With r²SCAN, we obtain for AlHf$_{2}$ [I4/mcm] a K$_{0}$ of 116 GPa.
Calculations on Ag2BeSiTe4 [I-4, No. 82] with r2SCAN+rVV10 yield a K$_{0}$ of 53 GPa.
With r²SCAN, we obtain for defect chalcopyrite zinc aluminum selenide a K$_{0}$ of 45 GPa. Measurements on ZnAl2Se4 (I-4) find a bulk modulus of 43.7 GPa (defect chalcopyrite, second-order Birch-Murnaghan fit, high-pressure X-ray diffraction).
With r²SCAN, we obtain for Sc4SbS2 [Cmcm] a K$_{0}$ of 91 GPa.
With r²SCAN, we obtain for Zr$_{3}$GeC [Cmcm] a K$_{0}$ of 153 GPa.
With r²SCAN, we obtain for IrMgO$_{4}$ [P2/c] a K$_{0}$ of 152 GPa.
Calculations on cryolite-type TiNa$_{3}$F$_{6}$ with r2SCAN+U yield a K$_{0}$ of 50 GPa.
Calculations on Al$_{2}$Zn$_{10}$Ca [Fmmm] with r²SCAN yield a K$_{0}$ of 81 GPa.
Calculations on Sn2Se3 [P-3m1] with r2SCAN+rVV10 yield a K$_{0}$ of 38 GPa.
With r²SCAN, we obtain for Ga$_{3}$O$_{7}$As [R3m] a K$_{0}$ of 160 GPa.
With r2SCAN+rVV10, we obtain for BaLa2PdO5 [P4/mbm] a K$_{0}$ of 127 GPa.
With r²SCAN, we obtain for Al$_{3}$Sr [P6$_{3}$/mmc] a K$_{0}$ of 56 GPa.